First-principles data

KNCO (R3m)
functional: AFQMC
cohesive energy: 5.045 eV/atom